Relaxed structures from a DFT study of these cases:
- a C dangling bond (backed by three Si, a C adatom over a second-layer C) with added F near the interface of nitrided SiO2 on the polar faces of 4H-SiC
- a C dangling bond (backed by three Si, a C adatom over a second-layer C) near the interface of nitrided SiO2 on the polar faces of 4H-SiC

They can include metastable forms and reference structures, such as a clean host or a free molecule. Learned potentials proposed many of the starting structures, and made any amorphous part.

A periodic cell (C83FH2N13O62Si122, charge +1, net moment 1 μB), relaxed in HSE06:
283
Lattice="11.0972 0 0 -0.4268 11.089 0 -0.4669 -0.38 26.8402" pbc="T T T"
C 7.988 0.702 0.567
C 2.028 2.062 0.739
C 3.282 7.29 0.708
C 0.199 7.944 0.698
C 10.127 2.94 0.828
C 6.332 6.517 0.767
C 1.21 5.058 0.895
N 8.371 8.789 0.917
N 5.401 9.569 0.899
N 10.542 10.972 0.931
N 5.003 1.38 0.959
N 7.092 3.61 1.004
N 4.189 4.284 1.008
N 9.243 5.824 1.038
N 2.445 10.251 0.975
Si 9.728 1.136 1.332
Si 5.021 7.855 1.3
Si 1.985 8.551 1.349
Si 10.043 9.289 1.317
Si 7.1 10.011 1.275
Si 1.574 0.327 1.385
Si 6.679 1.904 1.373
Si 3.755 2.59 1.391
Si 2.941 5.516 1.45
Si 8.042 7.078 1.42
Si 4.134 10.761 1.388
Si 0.763 3.331 1.451
Si 8.773 4.137 1.455
Si 5.838 4.778 1.46
Si -0.166 6.249 1.488
C 9.682 1.138 3.239
C 4.986 7.774 3.216
C 10.123 9.243 3.233
C 7.125 10.033 3.204
C 1.574 0.384 3.278
C 6.705 1.86 3.268
C 3.705 2.593 3.289
C 0.742 3.335 3.322
C 8.828 4.091 3.325
C 5.848 4.829 3.328
C 2.875 5.564 3.32
C -0.126 6.289 3.342
C 7.972 7.06 3.296
C 1.984 8.5 3.251
C 4.135 10.737 3.275
Si 6.272 0.142 3.889
Si 3.281 0.873 3.915
Si 0.297 1.608 3.909
Si 8.403 2.355 3.904
Si 5.416 3.09 3.92
Si 2.448 3.829 3.937
Si 10.544 4.562 3.941
Si 7.55 5.332 3.932
Si 4.575 6.066 3.918
Si 1.584 6.789 3.921
Si 9.683 7.543 3.915
Si 6.692 8.302 3.866
Si 3.704 9.008 3.873
Si 0.718 9.747 3.893
Si 8.834 10.492 3.858
C 6.271 0.14 5.79
C 3.285 0.876 5.815
C 0.299 1.614 5.811
C 8.406 2.356 5.798
C 5.413 3.092 5.817
C 2.439 3.834 5.83
C 10.545 4.571 5.828
C 7.547 5.33 5.813
C 4.568 6.066 5.807
C 1.58 6.795 5.812
C 9.68 7.546 5.802
C 6.688 8.288 5.773
C 3.706 9.006 5.78
C 0.725 9.753 5.801
C 8.832 10.49 5.767
Si 1.584 0.389 6.437
Si 9.685 1.119 6.404
Si 6.7 1.861 6.412
Si 0.732 3.337 6.437
Si 8.822 4.091 6.404
Si 5.839 4.827 6.419
Si 2.865 5.566 6.423
Si -0.137 6.314 6.408
Si 7.969 7.058 6.411
Si 4.989 7.788 6.412
Si 2.004 8.519 6.418
Si 10.112 9.27 6.41
Si 7.124 10.002 6.4
Si 4.14 10.728 6.412
Si 3.707 2.595 6.45
C 1.595 0.398 8.348
C 9.691 1.121 8.294
C 6.701 1.862 8.299
C 0.72 3.352 8.346
C 8.808 4.103 8.28
C 5.829 4.825 8.307
C 2.861 5.561 8.313
C -0.148 6.327 8.288
C 7.968 7.057 8.306
C 4.989 7.779 8.303
C 2.005 8.517 8.313
C 10.115 9.279 8.303
C 7.126 9.998 8.295
C 4.144 10.721 8.31
C 3.7 2.591 8.359
Si -0.11 -0.096 8.942
Si 7.983 0.63 8.918
Si 5.005 1.352 8.935
Si 10.073 2.865 8.867
Si 7.106 3.595 8.912
Si 1.136 5.114 8.89
Si 9.249 5.823 8.912
Si 6.263 6.548 8.931
Si 3.287 7.284 8.939
Si 0.289 8.046 8.929
Si 8.411 8.782 8.927
Si 5.426 9.49 8.937
Si 1.992 2.119 9.027
Si 4.134 4.322 8.952
Si 2.444 10.229 8.952
C 9.973 2.881 10.723
C -0.077 -0.075 10.844
C 8.01 0.623 10.808
C 5.062 1.311 10.82
C 7.074 3.594 10.803
C 1.119 5.221 10.76
C 9.25 5.824 10.82
C 6.27 6.534 10.828
C 3.293 7.251 10.837
C 0.282 8.081 10.833
C 8.426 8.787 10.822
C 5.441 9.459 10.839
C 4.126 4.3 10.856
C 2.481 10.162 10.854
C 2.123 1.994 11.011
Si 9.711 1.142 11.398
Si 6.738 1.852 11.43
Si 0.313 3.738 11.385
Si 8.744 4.103 11.4
Si 7.973 7.066 11.42
Si 7.136 9.995 11.443
Si 1.664 0.263 11.527
Si 3.842 2.536 11.478
Si 5.836 4.82 11.467
Si 2.849 5.543 11.452
Si -0.162 6.395 11.455
Si 4.993 7.736 11.481
Si 2.008 8.458 11.475
Si 10.12 9.309 11.467
Si 4.182 10.686 11.463
C 1.395 2.68 12.232
C 9.774 1.17 13.268
C 6.756 1.861 13.298
C 8.841 4.062 13.31
C 2.83 5.458 13.349
C 7.994 7.065 13.283
C 7.146 10 13.328
C 3.849 2.537 13.372
C 5.909 4.811 13.376
C -0.141 6.323 13.396
C 4.979 7.686 13.401
C 1.995 8.419 13.357
C 10.135 9.316 13.374
C 4.192 10.662 13.353
C 1.679 0.277 13.503
Si 0.469 1.696 13.584
Si 2.365 3.638 13.568
Si 10.594 4.527 13.699
Si 6.305 0.143 13.945
Si 8.461 2.343 13.905
Si 7.629 5.355 13.911
Si 3.705 8.937 13.925
Si 8.84 10.556 13.925
Si 3.411 0.826 14.014
Si 5.516 3.098 14.012
Si 4.553 5.921 14.034
Si 9.651 7.617 13.953
Si 6.701 8.262 13.961
Si 1.584 6.683 14.062
Si 0.754 9.658 14.083
C 0.762 3.308 14.598
H 6.709 8.262 15.44
O 8.464 2.192 15.537
O 7.936 5.456 15.512
O 3.494 8.883 15.542
O 3.698 0.945 15.63
O 8.606 10.758 15.551
N 6.359 0.412 15.678
O 4.527 5.621 15.663
N 9.488 7.773 15.657
N 5.446 3.087 15.762
N 1.647 6.715 15.831
N 0.759 9.346 15.812
F 0.777 3.316 15.965
Si 7.979 0.765 16.184
Si 5.11 1.452 16.3
Si 2.149 8.355 16.282
Si 8.991 6.3 16.407
O 10.364 5.402 16.579
Si 5.025 4.474 16.732
Si -0.603 8.728 16.701
Si 0.612 6.173 17.148
O 6.119 5.192 17.69
O 8.257 6.718 17.747
O 0.025 7.597 17.685
O 7.959 0.873 17.758
O 3.941 3.891 17.821
O 2.599 8.332 17.803
O 9.821 9.651 17.832
O 4.948 1.499 17.908
Si 6.893 6.339 18.522
O 1.128 5.586 18.588
Si 4.011 2.551 18.749
O 6 7.679 18.675
O 0.275 0.633 18.837
O 2.539 1.926 18.924
Si 10.026 10.441 19.228
Si 7.636 0.361 19.253
Si 2.471 8.803 19.33
O 6.026 10.335 19.272
O 2.051 10.361 19.312
Si 1.734 0.694 19.545
Si 5.546 8.837 19.716
O 8.568 10.775 19.754
O 7.439 5.792 19.928
Si 0.675 6.328 20.012
O 3.954 8.752 19.95
O 7.431 1.695 20.13
O 10.138 6.178 20.11
O 1.429 7.785 20.052
O 4.61 2.766 20.221
O -0.37 9.799 20.576
Si 8.803 5.484 20.749
O 8.921 3.859 20.839
O 1.467 0.825 21.148
O 6.225 8.477 21.125
Si 7.916 2.682 21.33
O 1.183 5.641 21.393
Si 5.122 2.594 21.743
Si 0.225 10.674 21.834
O 6.542 3.362 21.873
O 5.437 1.06 22.173
O 8.569 6.08 22.221
O 7.637 10.405 22.166
O 8.636 1.827 22.502
Si 6.627 9.2 22.494
O 10.544 0.082 22.761
O 3.993 3.109 22.758
O 1.26 9.911 22.819
Si 8.985 0.328 23.007
Si 1.292 5.764 22.998
O 5.347 9.805 23.261
O 7.349 8.13 23.414
O 1.84 4.354 23.531
Si 7.734 6.581 23.488
O 2.338 6.903 23.459
Si 5.294 0.222 23.55
O 6.4 5.689 23.691
O -0.09 6.102 23.755
O 3.738 0.193 23.896
Si 3.189 3.653 24.038
Si 2.037 10.35 24.177
O 8.637 0.016 24.575
O 4.578 7.306 24.696
O 6.152 0.854 24.792
O 4.196 4.673 24.784
Si 5.29 5.855 24.84
O 8.643 6.527 24.804
Si 2.983 7.51 24.801
O 2.549 9.039 24.945
O 1.519 0.135 25.146
O 2.649 2.535 25.078
Si 10.127 6.045 25.11
O -0.047 2.164 25.241
O 8.279 2.361 25.375
Si 7.612 0.86 25.521
O 9.98 4.47 25.5
Si 1.431 1.655 25.697
Si 9.739 2.911 25.847
O 2.536 6.704 26.148
O -0.304 7.137 26.148
O 6.102 5.865 26.232
H 0.782 4.682 26.646

A periodic cell (C83FH2N13O62Si122), relaxed in HSE06:
283
Lattice="11.0972 0 0 -0.4268 11.089 0 -0.4669 -0.38 26.8402" pbc="T T T"
C 7.99 0.7 0.563
C 2.033 2.06 0.731
C 3.289 7.291 0.707
C 0.205 7.943 0.696
C 10.131 2.938 0.821
C 6.337 6.516 0.767
C 1.216 5.058 0.887
N 8.375 8.786 0.913
N 5.407 9.565 0.895
N 10.546 10.969 0.922
N 5.008 1.376 0.951
N 7.097 3.607 0.997
N 4.196 4.284 0.999
N 9.249 5.822 1.033
N 2.452 10.248 0.966
Si 9.731 1.133 1.329
Si 5.027 7.853 1.306
Si 10.047 9.286 1.317
Si 7.105 10.007 1.278
Si 1.579 0.323 1.379
Si 6.684 1.901 1.372
Si 3.762 2.588 1.386
Si 0.767 3.331 1.445
Si 2.947 5.516 1.446
Si 8.047 7.075 1.424
Si 1.993 8.549 1.35
Si 4.141 10.757 1.387
Si 8.777 4.135 1.455
Si 5.844 4.777 1.458
Si -0.16 6.248 1.487
C 9.685 1.133 3.231
C 4.994 7.773 3.217
C 1.992 8.496 3.245
C 10.127 9.237 3.227
C 7.13 10.029 3.203
C 1.579 0.379 3.267
C 6.712 1.855 3.26
C 3.714 2.591 3.278
C 0.748 3.333 3.31
C 8.833 4.087 3.319
C 5.857 4.828 3.321
C 2.883 5.564 3.312
C -0.119 6.287 3.336
C 7.979 7.056 3.296
C 4.143 10.732 3.27
Si 6.278 0.14 3.893
Si 3.288 0.869 3.907
Si 0.301 1.604 3.899
Si 8.409 2.351 3.904
Si 5.428 3.089 3.913
Si 2.455 3.829 3.927
Si 10.549 4.56 3.937
Si 7.558 5.328 3.937
Si 4.584 6.063 3.92
Si 1.591 6.786 3.922
Si 9.69 7.537 3.919
Si 6.699 8.298 3.874
Si 3.71 9.005 3.878
Si 0.723 9.738 3.887
Si 8.839 10.486 3.86
C 6.277 0.137 5.791
C 3.291 0.873 5.798
C 0.301 1.607 5.789
C 8.413 2.35 5.795
C 5.433 3.092 5.799
C 2.449 3.834 5.808
C 10.55 4.568 5.814
C 7.559 5.324 5.814
C 4.581 6.063 5.804
C 1.588 6.79 5.809
C 9.689 7.537 5.803
C 6.696 8.282 5.78
C 3.711 9.003 5.782
C 0.728 9.736 5.782
C 8.837 10.479 5.764
Si 1.582 0.37 6.405
Si 9.691 1.109 6.401
Si 6.708 1.859 6.422
Si 3.728 2.599 6.418
Si 0.737 3.334 6.416
Si 8.835 4.083 6.413
Si 5.853 4.823 6.427
Si 2.876 5.563 6.422
Si -0.127 6.303 6.417
Si 7.979 7.05 6.424
Si 4.995 7.784 6.423
Si 2.008 8.513 6.427
Si 10.118 9.258 6.416
Si 7.13 9.998 6.411
Si 4.142 10.728 6.418
C 1.585 0.366 8.285
C 9.691 1.105 8.279
C 6.707 1.863 8.309
C 3.733 2.603 8.296
C 0.737 3.337 8.296
C 8.829 4.089 8.285
C 5.849 4.822 8.313
C 2.878 5.562 8.3
C -0.131 6.309 8.293
C 7.982 7.046 8.315
C 4.993 7.778 8.312
C 2.006 8.512 8.323
C 10.12 9.261 8.308
C 7.128 9.995 8.304
C 4.14 10.727 8.313
Si -0.115 -0.105 8.936
Si 7.987 0.63 8.934
Si 4.998 1.366 8.939
Si 2.033 2.081 8.893
Si 10.096 2.839 8.872
Si 7.132 3.593 8.936
Si 4.145 4.328 8.949
Si 1.164 5.094 8.896
Si 9.269 5.806 8.934
Si 6.273 6.547 8.944
Si 8.413 8.774 8.94
Si 5.421 9.496 8.946
Si 3.289 7.28 8.956
Si 0.293 8.023 8.952
Si 2.431 10.236 8.955
C 10.089 2.838 10.722
C -0.108 -0.095 10.838
C 7.988 0.635 10.828
C 4.994 1.366 10.831
C 2.043 2.072 10.756
C 7.139 3.599 10.829
C 1.165 5.105 10.759
C 9.272 5.803 10.833
C 6.275 6.546 10.838
C 8.415 8.782 10.831
C 5.414 9.485 10.845
C 4.148 4.33 10.854
C 3.28 7.273 10.859
C 0.28 8.02 10.857
C 2.425 10.23 10.863
Si 0.731 3.336 11.174
Si 9.708 1.144 11.432
Si 6.701 1.875 11.437
Si 8.865 4.067 11.436
Si 7.99 7.051 11.432
Si 1.591 0.394 11.5
Si 3.708 2.601 11.456
Si 5.866 4.824 11.476
Si 2.847 5.544 11.485
Si -0.121 6.28 11.487
Si 4.986 7.753 11.491
Si 1.985 8.496 11.483
Si 10.118 9.283 11.473
Si 7.119 10.002 11.451
Si 4.141 10.726 11.459
C 0.731 3.331 12.905
C 9.723 1.17 13.328
C 6.685 1.887 13.305
C 7.998 7.064 13.294
C 7.108 10.012 13.335
C 4.137 10.712 13.348
C 3.697 2.612 13.36
C 8.899 4.055 13.353
C 5.906 4.834 13.388
C 2.83 5.509 13.417
C -0.13 6.261 13.436
C 4.969 7.723 13.41
C 1.968 8.483 13.366
C 10.111 9.317 13.38
C 1.595 0.412 13.484
Si 6.255 0.165 13.941
Si 0.353 1.816 13.883
Si 8.407 2.36 13.921
Si 2.24 3.745 13.865
Si -0.389 4.405 13.896
Si 7.661 5.339 13.917
Si 3.682 8.982 13.925
Si 8.799 10.555 13.941
Si 3.337 0.89 13.998
Si 5.426 3.13 13.986
Si 9.675 7.591 13.951
Si 6.699 8.268 13.963
Si 4.555 5.965 14.051
Si 1.566 6.732 14.079
Si 0.719 9.739 14.063
C 0.759 3.297 15.174
H 6.711 8.265 15.443
O 7.949 5.469 15.528
O 3.482 8.934 15.546
O 3.641 0.976 15.619
O 8.39 2.194 15.558
O 8.547 10.745 15.573
N 6.299 0.419 15.681
N 5.373 3.109 15.745
O 4.548 5.673 15.689
N 9.498 7.792 15.661
N 0.738 9.422 15.804
N 1.632 6.788 15.856
Si 7.92 0.761 16.186
Si 5.055 1.472 16.285
Si 2.127 8.43 16.283
Si 8.984 6.335 16.42
F 0.814 3.271 16.517
Si 5.015 4.498 16.731
O 10.351 5.456 16.668
Si -0.615 8.776 16.691
Si 0.605 6.244 17.171
O 6.129 5.184 17.7
O 8.225 6.778 17.745
O 0.029 7.677 17.707
O 7.91 0.871 17.764
O 3.936 3.934 17.841
O 2.58 8.436 17.81
O 9.795 9.699 17.825
O 4.902 1.52 17.899
Si 6.882 6.35 18.52
O 1.146 5.659 18.605
O 5.966 7.673 18.698
O 0.279 0.663 18.84
Si 4 2.587 18.754
O 2.525 1.986 18.975
Si 10.019 10.476 19.219
Si 7.622 0.376 19.264
Si 2.461 8.858 19.348
O 6.026 10.337 19.309
O 2.065 10.422 19.378
Si 1.722 0.745 19.574
Si 5.532 8.839 19.735
O 8.997 -0.265 19.767
O 7.446 5.804 19.924
Si 0.678 6.379 20.021
O 3.942 8.775 19.973
O 7.419 1.717 20.136
O 10.14 6.21 20.122
O 1.425 7.84 20.078
O 4.63 2.789 20.221
O -0.379 9.826 20.569
Si 8.806 5.506 20.747
O 8.926 3.878 20.851
O 6.209 8.466 21.145
O 1.421 0.873 21.174
Si 7.92 2.698 21.332
O 1.187 5.675 21.395
Si 5.131 2.609 21.741
Si 0.21 10.689 21.833
O 6.551 3.377 21.89
O 5.444 1.073 22.173
O 8.566 6.104 22.219
O 7.62 10.412 22.162
O 8.644 1.831 22.497
Si 6.616 9.205 22.503
O 10.53 0.062 22.78
O 3.997 3.119 22.755
O 1.261 9.926 22.805
Si 8.973 0.329 23.005
Si 1.293 5.78 22.998
O 5.339 9.817 23.27
O 7.346 8.146 23.431
Si 5.292 0.238 23.55
O 1.844 4.368 23.522
Si 7.734 6.595 23.491
O 2.337 6.918 23.463
O 6.401 5.699 23.689
O -0.091 6.107 23.755
O 3.733 0.213 23.884
Si 3.19 3.663 24.032
Si 2.037 10.363 24.163
O 8.618 0.015 24.57
O 4.582 7.317 24.687
O 6.145 0.869 24.796
O 4.196 4.684 24.779
Si 5.291 5.865 24.838
O 8.644 6.533 24.805
Si 2.988 7.525 24.799
O 2.558 9.056 24.932
O 1.518 0.143 25.135
O 2.647 2.546 25.07
Si 10.127 6.047 25.11
O -0.046 2.169 25.234
O 8.28 2.361 25.37
Si 7.607 0.863 25.525
O 9.977 4.47 25.492
Si 1.432 1.661 25.693
Si 9.739 2.911 25.845
O 2.545 6.719 26.144
O -0.298 7.138 26.144
O 6.102 5.875 26.228
H 0.788 4.684 26.638
